Calculated properties

According to r2SCAN+rVV10, the reaction ZrCl4 → ZrCl3* + Cl* on a-Si3N4 with 4.3 NH2/nm² and 4.3 NH/nm² (A = 1.16 nm² per cell) (remark: one patch of a glass that a learned potential made; the slab has a lower form) has a Bader charge of the reacting N atom at the transition state of -2.26 e, a Bader charge of the reacting Si atom at the transition state of 3.13 e and a Bader charge of the reacting Cl atom at the transition state of -0.75 e.

According to rev-vdW-DF2, Ru(cyclo[C(CH(CH2)(CH3))CHCHC(CH3)CHCH])(chd) adsorbed on Ru(10-15) (chd: 1,3-cyclohexadiene) has a shortest bond from adsorbate Ru to surface Ru of 2.42 Å, a nearest surface Ru distance from adsorbate C of 2.13 Å, a nearest surface Ru distance from adsorbate H of 1.91 Å, a longest Ru–C bond in the adsorbed species of 2.20 Å, a longest C–H bond in the adsorbed species of 1.17 Å and a d_max(C-C) within the adsorbate of 1.54 Å.

At the r2SCAN+rVV10 level, the reaction O-Hf(NEtMe)3* + tBuOH → O-Hf(NEtMe)2(OtBu)* + HNEtMe (co-reactant's ligand exchange; following O-H* + Hf(NEtMe)4 → O-Hf(NEtMe)3* + HNEtMe; the grafted Hf is bonded to one O and one OH of the surface) on SiO2(101) surface (α-cristobalite) bearing 4.9 OH/nm² as single silanols (A = 1.63 nm² per surface cell) (remark: this method missed its lab check on barriers; a higher saddle may lie on the way; a lower path may exist) shows a forward reaction barrier from the adsorbed state of 0.70 eV, a saddle-point energy relative to the separated reactants of -0.23 eV, an Ea,rev (from adsorbed products) of 1.16 eV and an energetic span of the reaction path, desorption included (largest rise from any state to a later one) of 0.83 eV.

At the r2SCAN+rVV10 level, a vacuum-separated ZrO2 (111) slab containing 5 cation planes and constructed from the non-centrosymmetric orthorhombic structure (space group Pca2_1) (polar axis along c, 1×2 supercell, 1 O²⁻ transferred from the negative to the positive surface per 92 Å²) (remark: not checked against measurements) shows an average bond length in cation layer 1 from the positive polar surface of 2.109 Å, an average bond length in cation layer 2 from the positive polar surface of 2.151 Å, an average bond length in cation layer 3 from the positive polar surface of 2.149 Å, an average bond length in cation layer 4 from the positive polar surface of 2.146 Å and an average bond length in cation layer 5 from the positive polar surface of 2.117 Å.